Ti2Pd2SiGe (Pmn21); SevenNet-l3i5 (machine-learned potential); highest zone-centre vibration of the computed cell 352.1 cm⁻¹
PtAuNiGa (P4/nmm), 1 + 1 superlattice; PBEsol; elastic Debye temperature 251.6 K
MnP-type PdSn; HSE06; formation energy -0.67 eV per atom
tetragonal SrZn2Bi2 (I4/mmm); PET-OMat-S (machine-learned potential); shear modulus (Hill average) 11.74 GPa; Young's modulus (Hill average) 32.31 GPa; elastic constant C11 57.43 GPa; elastic constant C12 48.22 GPa; elastic constant C13 30.36 GPa; elastic constant C33 61.54 GPa
monoclinic TaCuNiPd (P21/m), 1/1 SL; r2SCAN; density 12.52 g/cm³; mean distance to the nearest neighbour 2.589 Å; lattice constant a 4.598 Å; lattice constant b 4.442 Å; lattice constant c 5.320 Å; β of the conventional cell 90.68 °
BaMg2AuCd (I4mm); SevenNet-0 (machine-learned potential) (remark: doubtful: it relaxed to a cell whose proportions differ from the given one's by over 8%); elastic constant C44 14.23 GPa; highest zone-centre vibration of the computed cell 166.1 cm⁻¹; Poisson's ratio (Hill average) 0.364; longitudinal speed of sound in a polycrystal 2.927 km/s; transverse speed of sound in a polycrystal 1.355 km/s; elastic Debye temperature 149.2 K
hexagonal Zr2PdAuGa2 (P-6m2), 1/1 SL; LDA (VWN); density of states within about 0.4 eV of the Fermi level 0.662 states/eV per atom
trigonal TiMoS2TeSe (P3m1), 1/1 SL; r2SCAN+rVV10; formation energy -0.97 eV per atom
hexagonal MoWN2 (P-6m2), 3/3 SL; PBEsol; density of states within about 0.4 eV of the Fermi level 0.539 states/eV per atom
trigonal MgZnC (P3m1), 3/3 SL; HSE06; calculated band gap 1.20 eV
monoclinic MgZnSbN3 (Cm), 2/2 SL; HSE06; mean electron effective mass 0.19 electron masses
monoclinic CsKCAs2 (C2/m), 2/2 SL; LDA (remark: doubtful); mean electron effective mass 1.23 electron masses
rhombohedral CsTbS2 (R-3m); HSE06; hole mass (harmonic mean over directions) 0.522 m_e; largest spin moment on one atom 5.899 μB
Fe3CoPt2 (P2/m); PBEsol; net magnetic moment 1.78 μB per atom
tetragonal TiFe2Al (P4/mmm); r2SCAN; formation energy -0.19 eV per atom
tetragonal Fe2PtNi3 (P4/mmm); PBEsol; density of states within about 0.4 eV of the Fermi level 1.120 states/eV per atom; spin polarisation near the Fermi level -37.24 %; largest spin moment on one atom 2.656 μB
tetragonal TiRh4Cd2Al (P4/mmm); PET-MAD-S 1.6 (machine-learned potential); formation energy -0.60 eV per atom
hexagonal SrNiCuSi (P63mc); r2SCAN; formation energy -0.41 eV per atom
tetragonal LaRuGe (P4/nmm); HSE06; volume 22.1 Å³ per atom
YLuH2ClI3 (P3m1), 2 + 2 superlattice; optB88-vdW; calculated band gap 3.07 eV
monoclinic K2AlRhSeS3 (Cm), 2/2 SL; PBEsol; calculated band gap 1.40 eV
orthorhombic Pd2AlCu (Pmmm), 3/3 SL; r2SCAN; mean distance from Al to its 8 nearest neighbours 2.626 Å
tetragonal Sc2Ag2Cu2InGa (P-4m2), 1/1 SL; HSE06; calculated band gap 0.00 eV
hexagonal NpAl2 (P6/mmm); PBEsol; density of states within about 0.4 eV of the Fermi level 1.557 states/eV per atom; spin polarisation near the Fermi level 39.97 %; shear modulus (Hill average) 58.53 GPa; Young's modulus (Hill average) 143.4 GPa; elastic constant C11 148.2 GPa; elastic constant C12 69.30 GPa